Simulation summary

When Ra2MoO5 [Pna21] is calculated with DFT (r2SCAN), the magnetization M is 0.00 μB per atom.